When Cd solute at the Σ5(210)[001] STGB in fcc Al (solute coverage of one atom per 0.89 nm²) is calculated with DFT-PBEsol (remark: only its sign in r2SCAN was checked against measurements), the solute-induced change in the work of separation per solute atom in the Rice-Wang model, lowest-energy site on either fracture surface (negative = embrittling) is -0.31 eV.
When interfacial Ag at coincident Mo(001)/TiN(001) (one impurity atom per 0.79 nm², near-coincidence match of 8:9 surface cells, in-plane rotation 45°, misfit accommodated by straining TiN -0.7% and -0.7%) is calculated with DFT-PBEsol (remark: the same calculation in r2SCAN missed its lab check; an idealized interface, with no sites tried inside the TiN), the Rice-Wang change in cleavage work per impurity atom (negative when embrittling), impurity left on the Mo side of the cleaved interface is -0.17 eV.
We ran RPBE on Mg solute at the Σ5(210)[001] STGB in fcc Ir (solute coverage of one atom per 0.83 nm²) (remark: only its sign in r2SCAN was checked against measurements; the fracture surfaces are metastable) and found that its solute-induced change in the work of separation per solute atom in the Rice-Wang model, lowest-energy site on either fracture surface (negative = embrittling) is -0.94 eV.
We ran RPBE on Mg at the Rh(111)/α-Al2O3(0001) coincidence interface with Al-terminated α-Al2O3 (one impurity atom per 0.75 nm², near-coincidence match of 3:1 surface cells, in-plane rotation 30°, misfit accommodated by straining Al2O3 -2.2% and -2.2%) (remark: the same calculation in r2SCAN missed its lab check; an idealized interface, with no sites tried inside the Al2O3; the cell's two interfaces act on each other across the thin layer; a lower structure may exist; a lower, rearranged form isn't counted) and found that its Rice-Wang change in cleavage work per impurity atom (negative when embrittling), impurity left on the Rh side of the cleaved interface is -0.07 eV.
When N at the coincidence boundary between Ru (0001) and WC-prototype TaN (0001) terminated by Ta (one impurity atom per 1.01 nm², near-coincidence match of 16:13 surface cells, in-plane rotation 13.9°, misfit accommodated by straining TaN 2.2% and 2.2%) is calculated with DFT-r2SCAN (remark: this method missed its lab check; an idealized interface, with no sites tried inside the TaN; the host has moments that may be an artifact; the conductor would break within itself first), the Rice-Wang change in cleavage work per impurity atom (negative when embrittling), impurity left on the Ru side of the cleaved interface is 0.02 eV and the segregation-induced change in ideal work of fracture per unit area, solute ending up on the Ru fracture surface is 0.00 J/m^2.
We ran DFT-r2SCAN on O at the Mo(110)/α-Al2O3(0001) coincidence interface with Al-terminated α-Al2O3 (one impurity atom per 0.77 nm², near-coincidence match of 11:4 surface cells, in-plane rotation 7.1°, misfit accommodated by straining Al2O3 2.4% and -3.9%) (remark: this method missed its lab check; an idealized interface, with no sites tried inside the Al2O3; the cell's two interfaces act on each other across the thin layer) and found that its Rice-Wang change in cleavage work per impurity atom (negative when embrittling), impurity left on the Mo side of the cleaved interface is 0.39 eV and its segregation-induced change in ideal work of fracture per unit area, solute ending up on the Mo fracture surface is 0.08 J/m^2.
When C substituting for Si at the Σ9 (221)[1-10] symmetric tilt grain boundary in fluorite CoSi2 (solute coverage of one atom per 1.27 nm²) is calculated with DFT-PBEsol (remark: not checked against measurements), the Rice-Wang strengthening energy per solute atom (positive = strengthening, negative = embrittling), solute left at its as-cleaved site is 0.25 eV.
When H at the Σ7 (321)[-111] symmetric tilt grain boundary in fcc Cu (one solute atom per 0.96 nm²) is calculated with DFT-r2SCAN (remark: only its sign was checked against measurements), the Rice-Wang strengthening energy per solute atom (positive = strengthening, negative = embrittling), solute left at its as-cleaved site is -0.58 eV and the segregation-induced change in ideal work of fracture per unit area, solute staying at its as-cleaved site is -0.10 J/m^2.
We ran RPBE on Ni→Al substitution (Ni in place of Al) at the Σ3 (111)[1-10] symmetric tilt GB in CsCl-structure RhAl (solute coverage of one atom per 0.61 nm²) (remark: not checked against measurements; the fracture surfaces are metastable) and found that its solute-induced change in the work of separation per solute atom in the Rice-Wang model, lowest-energy site on either fracture surface (negative = embrittling) is 0.20 eV.
When Ag segregant at the Σ3 (112)[1-10] STGB in bcc Mo (solute coverage of one atom per 0.73 nm²) is calculated with DFT-r2SCAN (remark: only its sign was checked against measurements), the Rice-Wang strengthening energy per solute atom (positive = strengthening, negative = embrittling), solute left at its as-cleaved site is -1.44 eV and the segregation-induced change in ideal work of fracture per unit area, solute staying at its as-cleaved site is -0.32 J/m^2.
When interfacial Mo at coincident Ru(0001)/3C-SiC(111) (Si-terminated) (one impurity atom per 0.76 nm², near-coincidence match of 4:3 surface cells, in-plane rotation 30°, misfit accommodated by straining SiC 1.4% and 1.4%) is calculated with DFT-PBEsol (remark: the same calculation in r2SCAN missed its lab check; an idealized interface, with no sites tried inside the SiC; includes a transfer of charge that parted faces wouldn't have), the Rice-Wang embrittlement energy per solute atom, signed negative for embrittlers and positive for cohesion enhancers, solute ending up on the SiC fracture surface is 1.96 eV.
We ran DFT-r2SCAN on substitutional As on the Si site at the Si-terminated CoSi2(111)/Ti(0001) coincidence interface (A = 0.86 nm² per solute, coincidence lattice of 7:12 surface meshes, azimuthal rotation 10.9°, Ti strained by -2.2% and -2.2%) (remark: this method missed its lab check; an idealized interface, with no sites tried inside the Ti; the partner has distorted; the fracture surfaces are metastable; the host has moments that may be an artifact; the interface was relaxed in a higher electronic state; the conductor would break within itself first) and found that its Rice-Wang embrittlement energy per solute atom, signed negative for embrittlers and positive for cohesion enhancers, solute ending up on the CoSi2 fracture surface is -0.76 eV and its change in interfacial work of separation ΔW_sep per area, solute on the CoSi2 side after fracture is -0.14 J/m^2.
We ran RPBE on Fe at the Cu(111)/β-Si3N4(0001) coincidence interface (one impurity atom per 0.50 nm², near-coincidence match of 9:1 surface cells, in-plane rotation 0°, misfit accommodated by straining Si3N4 -0.3% and -0.3%) (remark: the same calculation in r2SCAN missed its lab check; an idealized interface, with no sites tried inside the Si3N4; the conductor would break within itself first; the fracture surfaces are metastable) and found that its Rice-Wang change in cleavage work per impurity atom (negative when embrittling), impurity left on the Cu side of the cleaved interface is 0.47 eV.
We ran RPBE on Al at the (21-31) twin boundary in hcp Ru (one solute atom per 0.93 nm²) (remark: only its sign in r2SCAN was checked against measurements) and found that its solute-induced change in the work of separation per solute atom in the Rice-Wang model, lowest-energy site on either fracture surface (negative = embrittling) is -0.74 eV.
When Sb substituting for Si at the tetragonal WSi2(110)/Ti-terminated TiN(111) coincidence interface (one impurity atom per 0.71 nm², near-coincidence match of 4:9 surface cells, in-plane rotation 0.2°, misfit accommodated by straining TiN 1.2% and 0.4%) is calculated with RPBE (remark: the same calculation in r2SCAN missed its lab check; an idealized interface, with no sites tried inside the TiN; the conductor would break within itself first), the Rice-Wang embrittlement energy per solute atom, signed negative for embrittlers and positive for cohesion enhancers, solute ending up on the TiN fracture surface is -2.67 eV.
We ran RPBE on Cl substituting for Si at the coincidence interface of tetragonal WSi2(110) with Ta-terminated WC-type TaN(0001) (one solute atom per 0.71 nm², matched at 4:9 surface cells, rotated by 0.2°, TaN strained by 3.1% and 2.3%) (remark: the same calculation in r2SCAN missed its lab check; an idealized interface, with no sites tried inside the TaN; the conductor would break within itself first) and found that its Rice-Wang embrittlement energy per solute atom, signed negative for embrittlers and positive for cohesion enhancers, solute ending up on the TaN fracture surface is -4.92 eV.
When Zr solute at the Cu(111)∥bcc-Ta(110) CSL interface (A = 0.78 nm² per solute, coincidence lattice of 14:10 surface meshes, azimuthal rotation 10.2°, Ta strained by 3.1% and -2.7%) is calculated with DFT-r2SCAN (remark: this method missed its lab check; an idealized interface, with no sites tried inside the Ta; the conductor would break within itself first), the Rice-Wang change in cleavage work per impurity atom (negative when embrittling), impurity left on the Ta side of the cleaved interface is 0.55 eV and the segregation-induced change in ideal work of fracture per unit area, solute ending up on the Ta fracture surface is 0.11 J/m^2.
We ran DFT-r2SCAN on W at the coincidence interface of Mo(110) with Ti(0001) (one solute atom per 1.05 nm², matched at 15:14 surface cells, rotated by 0.4°, Ti strained by 1.4% and -0.6%) (remark: this method missed its lab check; an idealized interface, with no sites tried inside the Ti; the partner has distorted; a lower, rearranged form isn't counted; the host has moments that may be an artifact) and found that its Rice-Wang change in cleavage work per impurity atom (negative when embrittling), impurity left on the Ti side of the cleaved interface is 3.07 eV and its segregation-induced change in ideal work of fracture per unit area, solute ending up on the Ti fracture surface is 0.47 J/m^2.
We ran DFT-r2SCAN on H at the Σ5 (210)[001] symmetric tilt grain boundary in bcc W (one solute atom per 0.90 nm²) (remark: only its sign was checked against measurements) and found that its solute-induced change in the work of separation per solute atom in the Rice-Wang model, lowest-energy site on either fracture surface (negative = embrittling) is -0.90 eV and its solute-induced change in work of separation, with the solute at its most stable site on either fracture surface is -0.16 J/m^2.
We ran DFT-PBEsol on interstitial H at the Σ5 (210)[001] symmetric tilt grain boundary in CsCl-type RuAl (one solute atom per 1.19 nm²) (remark: not checked against measurements) and found that its solute-induced change in the work of separation per solute atom in the Rice-Wang model, lowest-energy site on either fracture surface (negative = embrittling) is -0.73 eV.
We ran DFT-r2SCAN on Cu at the coincidence interface of Al(111) with Al2-terminated α-Al2O3(0001) (one impurity atom per 0.83 nm², near-coincidence match of 3:1 surface cells, in-plane rotation 30°, misfit accommodated by straining Al2O3 2.8% and 2.8%) (remark: this method missed its lab check; an idealized interface, with no sites tried inside the Al2O3; the interface's composition is only metastable; the fracture surfaces are metastable; the conductor would break within itself first) and found that its Rice-Wang embrittlement energy per solute atom, signed negative for embrittlers and positive for cohesion enhancers, solute ending up on the Al2O3 fracture surface is 0.52 eV and its change in interfacial work of separation ΔW_sep per area, solute on the Al2O3 side after fracture is 0.10 J/m^2.
We ran DFT-PBEsol on O at the coincidence interface of Rh(111) with Ti(0001) (one solute atom per 1.00 nm², matched at 16:13 surface cells, rotated by 13.9°, Ti strained by 1.6% and 1.6%) (remark: the same calculation in r2SCAN missed its lab check; an idealized interface, with no sites tried inside the Ti; a lower structure may exist; the conductor would break within itself first) and found that its Rice-Wang change in cleavage work per impurity atom (negative when embrittling), impurity left on the Ti side of the cleaved interface is -1.57 eV.
When interstitial N at the coincidence interface of C54 TiSi2(001) with Ti-terminated TiN(111) (one solute atom per 1.38 nm², matched at 7:19 surface cells, rotated by 4.2°, TiN strained by -3.1% and -3.6%, with a the shortest axis and c the longest) is calculated with RPBE (remark: the same calculation in r2SCAN missed its lab check; an idealized interface, with no sites tried inside the TiN; the host has moments that may be an artifact; the interface was relaxed in a higher electronic state; the conductor would break within itself first), the Rice-Wang embrittlement energy per solute atom, signed negative for embrittlers and positive for cohesion enhancers, solute ending up on the TiN fracture surface is -0.89 eV.
When Ni-site P at the (101) twin boundary in NiSi (MnP structure type) (solute coverage of one atom per 1.01 nm²) is calculated with DFT-r2SCAN (remark: not checked against measurements; the fracture surfaces are metastable), the Rice-Wang strengthening energy per solute atom (positive = strengthening, negative = embrittling), solute left at its as-cleaved site is -1.49 eV, the segregation-induced change in ideal work of fracture per unit area, solute staying at its as-cleaved site is -0.24 J/m^2 and the as-cleaved fracture-surface segregation energy relative to substitutional solute in bulk NiSi (negative = attractive) is -3.46 eV.
We ran RPBE on interstitial N at the coincidence interface of Si-terminated CoSi2(111) with bcc Ta(110) (A = 1.22 nm² per solute, coincidence lattice of 5:8 surface meshes, azimuthal rotation 24.7°, Ta strained by 0.5% and -1.5%) (remark: the same calculation in r2SCAN missed its lab check; an idealized interface, with no sites tried inside the Ta; the conductor would break within itself first) and found that its Rice-Wang embrittlement energy per solute atom, signed negative for embrittlers and positive for cohesion enhancers, solute ending up on the CoSi2 fracture surface is 2.36 eV.
When Si replacing Ni at the coincidence interface between NiAl(110) and Ru(0001) (A = 0.93 nm² per solute, coincidence lattice of 8:15 surface meshes, azimuthal rotation 30°, Ru strained by -0.2% and -2.2%) is calculated with DFT-r2SCAN (remark: this method missed its lab check; an idealized interface, with no sites tried inside the Ru; the conductor would break within itself first), the Rice-Wang change in cleavage work per impurity atom (negative when embrittling), impurity left on the Ru side of the cleaved interface is 0.07 eV and the segregation-induced change in ideal work of fracture per unit area, solute ending up on the Ru fracture surface is 0.01 J/m^2.
When Si-for-Sc substitution at the CSL interface of Al3Sc(111) and WC-type TaN(0001) (Ta-terminated) (one impurity atom per 0.87 nm², near-coincidence match of 1:4 surface cells, in-plane rotation 0°, misfit accommodated by straining TaN -1.6% and -1.6%) is calculated with RPBE (remark: the same calculation in r2SCAN missed its lab check; an idealized interface, with no sites tried inside the TaN; the conductor would break within itself first), the Rice-Wang embrittlement energy per solute atom, signed negative for embrittlers and positive for cohesion enhancers, solute ending up on the Al3Sc fracture surface is 0.23 eV.
When tantalum at the coincidence-lattice interface of ruthenium (0001) with the nitrogen-terminated (111) face of TiN (one impurity atom per 1.01 nm², near-coincidence match of 16:13 surface cells, in-plane rotation 13.9°, misfit accommodated by straining TiN 0.3% and 0.3%) is calculated with DFT-PBEsol (remark: the same calculation in r2SCAN missed its lab check; an idealized interface, with no sites tried inside the TiN), the Rice-Wang embrittlement energy per solute atom, signed negative for embrittlers and positive for cohesion enhancers, solute ending up on the TiN fracture surface is -0.27 eV.
We ran RPBE on C on a Si site at the Σ5 (210)[001] symmetric tilt grain boundary of CaF2-type NiSi2 (solute coverage of one atom per 1.30 nm²) (remark: not checked against measurements; the cut leaves faces that lie above the crystal's plain ones) and found that its Rice-Wang strengthening energy per solute atom (positive = strengthening, negative = embrittling), solute left at its as-cleaved site is 0.83 eV.
When Cl substituting for Si at the tetragonal MoSi2(110)/N-terminated TiN(111) coincidence interface (one impurity atom per 0.71 nm², near-coincidence match of 4:9 surface cells, in-plane rotation 0.1°, misfit accommodated by straining TiN 0.9% and 0.6%) is calculated with RPBE (remark: the same calculation in r2SCAN missed its lab check; an idealized interface, with no sites tried inside the TiN; the fracture surfaces are metastable), the Rice-Wang embrittlement energy per solute atom, signed negative for embrittlers and positive for cohesion enhancers, solute ending up on the TiN fracture surface is -1.24 eV.
When oxygen at the commensurate interface between Cu(111) and the Ta-terminated (0001) surface of trigonal Ta2N (one impurity atom per 0.72 nm², near-coincidence match of 13:9 surface cells, in-plane rotation 13.9°, misfit accommodated by straining Ta2N -1.2% and -1.2%) is calculated with RPBE (remark: the same calculation in r2SCAN missed its lab check; an idealized interface, with no sites tried inside the Ta2N; the conductor would break within itself first), the Rice-Wang embrittlement energy per solute atom, signed negative for embrittlers and positive for cohesion enhancers, solute ending up on the Ta2N fracture surface is -2.46 eV.
We ran DFT-PBEsol on silicon at the coincidence-lattice interface of iridium (111) with the titanium-terminated (111) face of TiN (one impurity atom per 1.02 nm², near-coincidence match of 16:13 surface cells, in-plane rotation 13.9°, misfit accommodated by straining TiN 0.8% and 0.8%) (remark: the same calculation in r2SCAN missed its lab check; an idealized interface, with no sites tried inside the TiN; the conductor would break within itself first) and found that its Rice-Wang change in cleavage work per impurity atom (negative when embrittling), impurity left on the Ir side of the cleaved interface is -0.88 eV.